formula & space group & system & functional & remark & result \\
\hline
Al4Bi2O9 & Pbam & +2% uniaxial strain along [010] & r²SCAN & - & mean electron mass 0.58 m_e \\
AlIn2P2As & P3m1 & - & LAK & - & mean electron mass 0.14 m_e \\
MoW3Se8 & - & sheet & HSE06@PBE & - & calculated smallest direct gap 1.961 eV \\
rock salt TiN & - & +1.5% shear strain between [001] and [110] & PET-MAD-S 1.6 (machine-learned potential) & without LO-TO splitting & top optical phonon 537 cm-1 \\
gamma-AlLiO2 & - & +0.8% biaxial strain in the (001) plane & PBE & - & calculated smallest direct gap 4.430 eV \\
Al2Ga2YN5 & Cm & - & PBE & doubtful & mean electron mass 0.24 m_e \\
BaSO3 & P21/m & - & PBEsol & - & volume 16 Å³/atom \\
Ga2Tl2SeTe3 & Cmcm & - & PET-OMAD-S (machine-learned potential) & - & transverse speed of sound in a polycrystal 1.442 km/s; elastic Debye temperature 156.1 K \\
SnZrHfS6 & P3m1 & - & PBE & - & energy of formation -0.9 eV/atom \\
Zr2Hf2C3N & R-3m & +1.6% biaxial strain in the (10-10) plane & PBE & - & volume 13 Å³/atom \\
Re2MoO9 & P4/mmm & - & r²SCAN & - & density of states within about 0.4 eV of the Fermi level 0.165 states/eV per atom \\
NbTaAsP & Imm2 & +0.5% biaxial strain in the (100) plane & r²SCAN & doubtful: the k-mesh, or the interpolation on it, may be too coarse & density of states within about 0.2 eV of the Fermi level 0.137 states/eV per atom \\
NbVO4 & P-4m2 & at 6 GPa & SCAN & - & density of states within about 0.2 eV of the Fermi level 0.041 states/eV per atom; spin polarisation near the Fermi level 67.06 %; largest spin moment on one atom 1.817 μB \\
IrLaGe3 & I4mm & at 2 GPa & LDA (VWN) & - & density of states within about 0.2 eV of the Fermi level 0.316 states/eV per atom \\
Mo3P & I-42m & -1.2% biaxial strain in the (001) plane & PBEsol & - & density of states within about 0.4 eV of the Fermi level 0.672 states/eV per atom; energy relative to the unstrained cell 6.292 meV/atom; mean in-plane stress, positive in tension -5.799 GPa \\
NiPtFe6 & P4/mmm & +0.75% uniaxial strain along [110] & PET-OMat-S (machine-learned potential) & doubtful: it relaxed to a cell whose proportions differ from the given one's by over 8% & volume 12 Å³/atom \\